| crystal | symmetry | functional | result |
|---|---|---|---|
| Ag3In | I4/mmm | r²SCAN | resistivity times mean free path along worst axis 9.39 ×10⁻¹⁶ Ω m² |
| Ca7O2Sb3 | I4/mmm | r²SCAN | resistivity times mean free path along worst axis 190 ×10⁻¹⁶ Ω m² |
| CuPd2Sn | Pmmn | r²SCAN | resistivity times mean free path along worst axis 14.1 ×10⁻¹⁶ Ω m² |
| SSi2TeZr2 | P4mm | r²SCAN | resistivity times mean free path along worst axis 883 ×10⁻¹⁶ Ω m² |
| HfTiZn | P4/mmm | r²SCAN | resistivity times mean free path along worst axis 23.9 ×10⁻¹⁶ Ω m² |
| AuCo3Si6 | R-3m | r²SCAN | resistivity times mean free path along worst axis 48.8 ×10⁻¹⁶ Ω m² |
| Cu5MgY4 | P4/mmm | r²SCAN | resistivity times mean free path along worst axis 16.8 ×10⁻¹⁶ Ω m² |
| AlZn4 | I4/m | r²SCAN | resistivity times mean free path along worst axis 6.68 ×10⁻¹⁶ Ω m² |
| Co4Ge6Sc | I-42m | r²SCAN | resistivity times mean free path along worst axis 36.7 ×10⁻¹⁶ Ω m² |
| CaRh4Ga6 | P-6m2 | r²SCAN | resistivity times mean free path along worst axis 30.8 ×10⁻¹⁶ Ω m² |
| RhPdPt4 | Fddd | r²SCAN | resistivity times mean free path along worst axis 7.45 ×10⁻¹⁶ Ω m²; spin polarisation of current 8 % |
| Mg5Pt4Ga | P4/mmm | r²SCAN | resistivity times mean free path along worst axis 13.6 ×10⁻¹⁶ Ω m² |
| Ti3Ni2Al3 | P-62m | r²SCAN | resistivity times mean free path along worst axis 23.1 ×10⁻¹⁶ Ω m² |
| Rh2Te3 | R-3c | r²SCAN | resistivity times mean free path along worst axis 45.1 ×10⁻¹⁶ Ω m² |
| Co2CuY3 | P4/mmm | r²SCAN | resistivity times mean free path along worst axis 40.9 ×10⁻¹⁶ Ω m² |
| VAsTe | Immm | r²SCAN | resistivity times mean free path along worst axis 69.4 ×10⁻¹⁶ Ω m² |